tetragonal RuCaSr2O6 (I4/m), ε_biax = -0.8% in the (001) plane
functional: HSE06 hybrid DFT
net magnetic moment μ: 0.20 μ_B/atom

monoclinic AuPd5C2 (C2), lattice parameters set to NiPd5C2 values
functional: HSE03
theoretical energy band gap: 0.00 eV

Fe4Co2PdNi3 (Amm2)
functional: BEEF-vdW
remark: doubtful: it includes the strain energy of another functional's geometry
formation energy from the elements: -0.01 eV atom⁻¹

Sb3Te4 (R-3m), on the lattice of Sb3Se4
functional: r²SCAN+D4
DOS near EF (about ±0.2 eV): 0.459 states/eV per atom

orthorhombic AlPd6Hf (Cmmm), P4/mmm ordering
functional: r2SCAN meta-GGA
DOS near EF (about ±0.4 eV): 0.415 states/eV per atom

monoclinic GaAl3Ir2Zr2 (Cm), ε_biax = +2% in the (010) plane
functional: PET-OMat-S (machine-learned potential)
volume: 17.4 Å^3/atom

tetragonal RhIrCr4Si2 (P-4m2)
functional: r2SCAN meta-GGA
remark: doubtful
formation energy from the elements: -0.30 eV atom⁻¹

orthorhombic GeSi5 (C222), ε_biax = +1.5% in the (001) plane
functional: evGW0@r²SCAN
theoretical min. direct gap: 0.982 eV